Computed values

According to transition-state theory on optB88-vdW//r²SCAN+rVV10, tricarbonyl(trimethylenemethane)ruthenium adsorbed on a full inhibitor layer of methanesulfonic acid (bound by MeSO3H → CH3SO3* + ½ H2; 5.6 per nm²), less one molecule per cell, on bare TiN(100) (1.78 nm² cell) (remark: not checked against measurements; its electronic state is in doubt; with estimated vibrations) has an activation energy for molecular desorption from the Arrhenius equation at 250 °C of 0.85 eV, a log10(k_des/s⁻¹) for molecular desorption at 150 °C of 7.4, a log10(k_des/s⁻¹) for molecular desorption at 250 °C of 9.3 and a log10(k_des/s⁻¹) for molecular desorption at 350 °C of 10.6.
According to transition-state theory on optB88-vdW//r²SCAN+rVV10, H2 adsorbed on a-TiO2 slab with 4.1 OH per nm² following Mo(C6H6)2 → Mo(C6H6)(ads) + C6H6(g) (1.46 nm² of surface per supercell) (remark: not checked against measurements; one patch of a glass that a learned potential made; the precursor's own reaction is doubtful) has an activation energy for molecular desorption from the Arrhenius equation at 250 °C of 0.44 eV, a log10(k_des/s⁻¹) for molecular desorption at 150 °C of 10.2, a log10(k_des/s⁻¹) for molecular desorption at 250 °C of 11.2, a log10(k_des/s⁻¹) for molecular desorption at 350 °C of 11.9 and a log10(k_des/s⁻¹) for molecular desorption at 450 °C of 12.4.
According to transition-state theory on rev-vdW-DF2//r²SCAN+rVV10, bis(cyclopentadienyl)nickel adsorbed on a full inhibitor layer of (dimethylamino)trimethylsilane (bound by SiMe3(NMe2) + H* → SiC3H9* + C2H7N; 2.8 per nm²) on amorphous SiO2 with 4.1 OH per nm² (1.45 nm² cell) (remark: not checked against measurements; one patch of a glass that a learned potential made; the slab has a lower form; with estimated vibrations) has an activation energy for molecular desorption from the Arrhenius equation at 250 °C of 0.37 eV, a log10(k_des/s⁻¹) for molecular desorption at 150 °C of 11.8 and a log10(k_des/s⁻¹) for molecular desorption at 250 °C of 12.7.
According to transition-state theory on optB88-vdW//r²SCAN+rVV10, bis(ethylcyclopentadienyl)ruthenium adsorbed on a full inhibitor layer of (3-aminopropyl)triethoxysilane (bound by APTES → SiC9H22NO3* + H*; 1.7 per nm²), less one molecule per cell, on amorphous Si3N4 with 4.3 NH2 and 4.3 NH per nm² (1.16 nm² cell) (remark: not checked against measurements; one patch of a glass that a learned potential made; the slab has a lower form; with estimated vibrations) has an activation energy for molecular desorption from the Arrhenius equation at 250 °C of 1.40 eV, a log10(k_des/s⁻¹) for molecular desorption at 150 °C of 1.5, a log10(k_des/s⁻¹) for molecular desorption at 250 °C of 4.8 and a log10(k_des/s⁻¹) for molecular desorption at 350 °C of 6.9.